Computed values

r2SCAN+rVV10 run on ZnIn2P2Te (Imm2) finished: computed energy band gap = 1.2 eV
r2SCAN+rVV10 run on CuBiSb2 (#143) finished: calculated density = 7.89 g/cm^3, energy above the convex hull of competing phases = 22 meV/atom, cohesive energy per atom = 3.05 eV atom⁻¹, DOS at EF = 0.13 per eV per atom
DFT-PBEsol run on FePtSi2 (#26) finished: average volume per atom = 13 Å^3/atom
r2SCAN+rVV10 run on CdZnSn2Sb4 (#121) finished: average volume per atom = 33 Å^3/atom